formula & system & theory & remark & result \\
\hline
amorphous InGaZnO4 cooled from the melt at 3 K/ps & Ga atom (bonded to 4 O; 3.16 Å from the defect) at interstitial H (charge -1; as H on metal; nearest metals Zn at 1.6 Å, Zn at 1.9 Å, In at 2.5 Å, Zn at 2.7 Å and In at 2.8 Å) & r2SCAN & such values missed their lab check; a learned potential made the glass; usually not the lowest form at this charge; includes a lasting rearrangement of the glass & NQCC C_Q for Ga-71 10.8 MHz; electric-field-gradient (EFG) asymmetry η 0.59 \\
amorphous 4:2:3 indium-gallium-zinc oxide & Ga atom (bonded to 5 O; to 4 O without the defect; 2.39 Å from the defect) at an O vacancy (charge +2; the missing O was bonded to 2 In and 1 Ga; nearest metals In at 2.3 Å, In at 2.3 Å, Ga at 2.4 Å, Zn at 2.6 Å and Zn at 3.4 Å) & LAK on r2SCAN geometries & such values missed their lab check; a learned potential made the glass & NQCC C_Q for Ga-71 31.1 MHz \\
amorphous In-Ga oxide (In:Ga = 1:5) & Ga atom (bonded to 4 O; 3.44 Å from the defect) at an O vacancy holding one H (charge +1; as H on metal; the missing O was bonded to 1 In and 2 Ga; nearest metals Ga at 1.8 Å, In at 2.2 Å, Ga at 2.3 Å, Ga at 3.4 Å and Ga at 3.7 Å) & r2SCAN & such values missed their lab check; a learned potential made the glass & NQCC C_Q for Ga-71 15.8 MHz; electric-field-gradient (EFG) asymmetry η 0.42 \\
amorphous Ga2O3 & Ga atom (neighbours O at 1.87, 1.91, 1.91 and 2.01 Å; H at 1.72 Å; nearest metal Ga at 2.86 Å; 1.72 Å from the defect) at an O vacancy holding one H (charge -1; as H on metal; the missing O was bonded to 3 Ga; nearest metals Ga at 1.8 Å, Ga at 1.9 Å, Ga at 2.4 Å, Ga at 3.3 Å and Ga at 3.6 Å) & r2SCAN & such values missed their lab check; a learned potential made the glass; metals trap two of the electrons, and in HSE06 such forms are almost never as stable as charge +1 & NQCC C_Q for Ga-71 -15.2 MHz; electric-field-gradient (EFG) asymmetry η 0.81 \\
amorphous 1:2:1 indium-gallium-zinc oxide & Ga atom (bonded to 6 O; to 5 O without the defect; 3.67 Å from the defect) at an O vacancy holding one H (charge -1; as H on metal; the missing O was bonded to 3 Ga; nearest metals Ga at 1.4 Å, Zn at 2.0 Å, Ga at 2.3 Å, Zn at 3.0 Å and Ga at 3.2 Å) & HSE06 on r2SCAN geometries & such values missed their lab check; a learned potential made the glass; metals trap two of the electrons, and in HSE06 such forms are almost never as stable as charge +1 & NQCC C_Q for Ga-71 16.5 MHz \\
amorphous 4:1:1 indium-gallium-zinc oxide & Ga atom (bonded to 4 O; 3.92 Å from the defect) at an O vacancy holding one H (charge +1; as H on metal; the missing O was bonded to 3 In and 1 Ga; nearest metals In at 2.2 Å, In at 2.2 Å, In at 2.3 Å, Ga at 2.4 Å and In at 3.1 Å) & LAK on r2SCAN geometries & such values missed their lab check; a learned potential made the glass & NQCC C_Q for Ga-71 14.0 MHz \\
amorphous Ga-Zn-O with Ga:Zn = 5:1 & Ga atom (bonded to 4 O; 3.04 Å from the defect) at an O vacancy holding one H (charge +1; as H on metal; the missing O was bonded to 3 Ga; nearest metals Ga at 1.7 Å, Ga at 1.8 Å, Ga at 2.2 Å, Ga at 3.5 Å and Ga at 3.5 Å) & HSE06 on r2SCAN geometries & such values missed their lab check; a learned potential made the glass & NQCC C_Q for Ga-71 20.8 MHz \\
amorphous 1:3:2 indium-gallium-zinc oxide & Ga atom (bonded to 4 O at 1.82 to 1.85 Å), sample 3, generated by quenching, no defect introduced & r2SCAN & such values missed their lab check; a learned potential made the glass & NQCC C_Q for Ga-71 10.9 MHz; electric-field-gradient (EFG) asymmetry η 0.61 \\
amorphous 2:1:2 indium-gallium-zinc oxide & Ga atom (bonded to 5 O at 1.86 to 2.09 Å), sample 1, generated by quenching, no defect introduced & LAK on r2SCAN geometries & such values missed their lab check; a learned potential made the glass & NQCC C_Q for Ga-71 26.6 MHz \\
amorphous Ga-Zn-O with Ga:Zn = 2:1 & Ga atom (bonded to 4 O; 3.59 Å from the defect) at interstitial H (charge -1; as a hydroxyl; nearest metals Ga at 2.5 Å, Ga at 2.5 Å, Zn at 2.6 Å, Zn at 2.7 Å and Ga at 3.1 Å) & LAK on r2SCAN geometries & such values missed their lab check; a learned potential made the glass; metals trap two of the electrons, and in HSE06 such forms are almost never as stable as charge +1; includes a lasting rearrangement of the glass & NQCC C_Q for Ga-71 -14.0 MHz \\
amorphous 1:4:1 indium-gallium-zinc oxide & Ga atom (bonded to 5 O; to 6 O without the defect; 2.17 Å from the defect) at an O vacancy holding one H (charge +1; as H on metal; the missing O was bonded to 3 Ga; nearest metals Ga at 1.8 Å, Ga at 2.0 Å, Ga at 2.2 Å, Ga at 3.1 Å and Zn at 3.1 Å) & LAK on r2SCAN geometries & such values missed their lab check; a learned potential made the glass & NQCC C_Q for Ga-71 -21.4 MHz \\
amorphous 1:3:6 indium-gallium-zinc oxide & Ga atom (bonded to 4 O; 3.82 Å from the defect) at an O vacancy holding one H (charge -1; as H on metal; the missing O was bonded to 1 In and 2 Zn; nearest metals Zn at 1.8 Å, In at 2.1 Å, Zn at 2.8 Å, Zn at 2.8 Å and Zn at 3.0 Å) & LAK on r2SCAN geometries & such values missed their lab check; a learned potential made the glass; it may ionize in a larger cell; metals trap two of the electrons, and in HSE06 such forms are almost never as stable as charge +1 & NQCC C_Q for Ga-71 25.6 MHz \\